Simulation summary

Calculations on YCuIn in Pmma, No. 51 with r²SCAN yield a mean net atomic charge of Y from Bader analysis of 1.60 e, a mean net atomic charge of Cu from Bader analysis of -1.04 e and a mean net atomic charge of In from Bader analysis of -0.56 e.
Calculations on NbRuB in P-62m with r²SCAN yield a mean atoms-in-molecules (AIM) basin volume for Nb of 12.0 Å3, a mean atoms-in-molecules (AIM) basin volume for Ru of 14.9 Å3 and a mean atoms-in-molecules (AIM) basin volume for B of 9.8 Å3.
Calculations on KNaNdTaO5 in P4/nmm, No. 129 with r²SCAN yield a mean net atomic charge of K from Bader analysis of 0.85 e, a mean net atomic charge of Na from Bader analysis of 0.87 e, a mean net atomic charge of Nd from Bader analysis of 2.25 e, a mean net atomic charge of Ta from Bader analysis of 2.83 e and a mean net atomic charge of O from Bader analysis of -1.36 e.
With r²SCAN, we obtain for Sc2ZrRh4Zn in R-3m a perceptual lightness L* of 70, a redness (a*) of 7, a color parameter b* of 2 and a metric chroma C*ab of 7.
Calculations on Cs2LiAgF4 in I-4, No. 82 with r²SCAN shifted to the HSE06 gap yield a zero-frequency electronic refractive index of 1.56, an ion-clamped dielectric constant of 2.45, an index of refraction at 589 nm of 1.58, a birefringence Δn at long wavelengths of 0.012, an optical birefringence at 589 nm of 0.013 and an Abbe number Vd of 63.
With r²SCAN, we obtain for Ti2CrMn5B2 in P4/mbm, No. 127 a Vzz at the Ti nucleus of -2.15 ×10²¹ V/m², an electric field gradient asymmetry η at the titanium nucleus of 0.86, a size of the Ti NMR quadrupolar coupling CQ of 12.8 MHz, a maximum titanium nuclear quadrupole resonance (NQR) frequency of 2.53 MHz, a Vzz at the Cr nucleus of -0.03 ×10²¹ V/m² and a Vzz at the B nucleus of -0.31 ×10²¹ V/m².
Calculations on Ca2NiIr3Ga4 in P-4m2, No. 115 with r²SCAN yield a N(EF) with SOC of 0.36 per eV per atom.
Calculations on HfCo6Si4 in P-6m2, No. 187 with r²SCAN (remark: metallic, and in good metals electrons carry most of the heat) yield a bulk modulus divided by modulus of rigidity of 1.83, a P-wave velocity VP of 6.70 km s⁻¹, a sound velocity vT (shear mode) of 3.77 km s⁻¹, an average sound velocity of 4.19 km s⁻¹, a θD of 550 K and a minimal lattice thermal conductivity (k_min) of 1.5 W/(m·K).
With r²SCAN+rVV10, we obtain for Tl6Se2S in C2/m a Vzz at the Se nucleus of -4.19 ×10²¹ V/m², an electric field gradient asymmetry η at the selenium nucleus of 0.47, a Vzz at the S nucleus of -2.72 ×10²¹ V/m², an electric field gradient asymmetry η at the sulfur nucleus of 0.23, a size of the S NMR quadrupolar coupling CQ of 4.56 MHz and a maximum sulfur nuclear quadrupole resonance (NQR) frequency of 2.30 MHz.
Calculations on C15H15N3OS in P-1, No. 2 with r²SCAN+rVV10 yield an occupation n_2p per N atom of 3.5, a normalized first moment of the occupied N 2p projected density of states about the VBM of -6.01 eV, an occupation n_3p per S atom of 4.4 and a normalized first moment of the occupied S 3p projected density of states about the VBM of -1.35 eV.
With r²SCAN, we obtain for SrNi2S3 in P4_12_12, No. 92 a dNN(Ni–S) of 2.17 Å and a dNN(Sr–S) of 2.99 Å.
Calculations on Na9ScMo6O24 in R-3, No. 148 with r²SCAN shifted to the HSE06 gap yield an ordinary index no at 589 nm (E ⊥ c) of 1.85 and an index of refraction along c at a wavelength of 589 nm of 1.83.
With r²SCAN, we obtain for BiSF in P6_3/mmc, No. 194 an electron effective mass m* of 0.34 m₀.
With r²SCAN+U, we obtain for InVF6 in R-3, No. 148 a net magnetization of 0.21 T.
With r²SCAN, we obtain for Nb4Zn in C2/m, No. 12 a Vzz at the Zn nucleus of 3.41 ×10²¹ V/m², an electric field gradient asymmetry η at the zinc nucleus of 0.59, a size of the Zn NMR quadrupolar coupling CQ of 10.1 MHz and a maximum zinc nuclear quadrupole resonance (NQR) frequency of 2.85 MHz.
Calculations on BaAu4Si2 in Cmmm, No. 65 with r²SCAN yield a reflectivity at 450 nm of 55 %, a reflectivity at 550 nm of 52 %, a reflectivity at 633 nm of 50 % and a reflectivity at 650 nm of 50 %.
Calculations on half-Heusler ThRhSb with r²SCAN+rVV10 yield an occupation n_5s per Sb atom of 1.5, a normalized first moment of the occupied Sb 5s projected density of states about the VBM of -9.36 eV, an occupation n_5p per Sb atom of 3.4 and a normalized first moment of the occupied Sb 5p projected density of states about the VBM of -2.67 eV.
Calculations on TaNb2Fe in I4/mmm, No. 139 with r²SCAN yield a formation enthalpy of 0.03 eV per atom.
Calculations on Ba2InZrO6 in Fm-3m with r²SCAN yield a formation enthalpy of -2.80 eV per atom.
With r²SCAN+rVV10, we obtain for Na3NdEr2Te6 in C2/m, No. 12 a VB1–VB2 splitting of 0.00 eV.
Calculations on AgCuZnF6 in C2/c, No. 15 with r²SCAN+U yield an occupation n_2p per F atom of 5.7 and a normalized first moment of the occupied F 2p projected density of states about the VBM of -3.27 eV.
Calculations on Ba6Sr3Zn in P2_1/m, No. 11 with r²SCAN yield a barium 5d density of states at the Fermi energy per eV per barium atom of 0.79, a strontium 4d density of states at the Fermi energy per eV per strontium atom of 0.56 and a zinc 3d density of states at the Fermi energy per eV per zinc atom of 0.004.
Calculations on ordered Zr1.5Ti0.5Cu in P4/mmm, No. 123 with r²SCAN yield a net magnetization of 0.11 T and a spin polarisation at the Fermi level of -7 %.
Calculations on Ba2Pt6SiB in R-3m, No. 166 with r²SCAN yield an elastic constant C11 of 139 GPa, an elastic constant C12 of 106 GPa, an elastic constant C13 of 135 GPa, an elastic constant C33 of 180 GPa, an elastic constant C44 of 39.6 GPa and an elastic constant C14 of -6.9 GPa.
Calculations on LaZr2Zn9 in R-3m, No. 166 with r²SCAN yield an ωp of 3.81 eV, a r.m.s. Fermi speed of 4.82 ×10⁵ m/s, a resistivity–mean free path product (ρλ) of 17.3 ×10⁻¹⁶ Ω m², an ωp,min of 3.78 eV, a largest intraband plasma frequency of 3.86 eV and a best-axis ρλ of 16.8 ×10⁻¹⁶ Ω m².
With r²SCAN, we obtain for Mg2Rh5GeSi2 in P4/mbm, No. 127 an occupation n_4d per Rh atom of 8.5, a band center ε_4d − EF of occupied Rh states of -3.00 eV, an occupation n_4s per Ge atom of 1.4, a band center ε_4s − EF of occupied Ge states of -9.60 eV, an occupation n_4p per Ge atom of 2.8 and a band center ε_4p − EF of occupied Ge states of -4.10 eV.
With r²SCAN shifted to the HSE06 gap, we obtain for ZrNbO4 in Cmmm, No. 65 a refractive index along the a axis at 589 nm of 3.46, a refractive index at 589 nm for light polarized along b of 2.43 and an index of refraction along c at a wavelength of 589 nm of 0.83.
Calculations on LaAcO2Te in I4mm, No. 107 with r²SCAN yield a first-order pressure coefficient of the electronic gap of 18.9 meV/GPa, a calculated band-gap deformation potential dE_g/d ln V of -1.27 eV, a calculated hydrostatic deformation potential of the lowest direct gap (dE/d ln V) of -1.08 eV and an incompressibility K of 67.3 GPa.
With r²SCAN, we obtain for LaRhPtGa2 in P4/nmm, No. 129 an occupation n_5d per La atom of 2.0, a band center ε_5d − EF of occupied La states of -2.80 eV, an occupation n_4f per La atom of 0.2, a band center ε_4f − EF of occupied La states of -2.00 eV, an occupation n_4d per Rh atom of 8.4 and a band center ε_4d − EF of occupied Rh states of -2.49 eV.
With r²SCAN, we obtain for SrLaY2Ru in P4/mmm a hyperbolic bandwidth of 0.00 eV and an avg. Im ε_inter for λ from 800 to 2500 nm of 31.
With r²SCAN+rVV10, we obtain for YAlSe3 in Pm, No. 6 a shear modulus G of 19.2 GPa, a Young's modulus of elasticity of 48.2 GPa, a Poisson ratio of 0.26, a mass density of 4.27 g/cm3, an incompressibility K of 31.4 GPa and a universal anisotropy index (5G_V/GR + KV/KR − 6) of 1.0.
With r²SCAN, we obtain for Ba2PdZn6Ga in R-3m, No. 166 an occupation n_4s per Ga atom of 1.6, a band center ε_4s − EF of occupied Ga states of -6.35 eV, an occupation n_4p per Ga atom of 3.6 and a band center ε_4p − EF of occupied Ga states of -2.57 eV.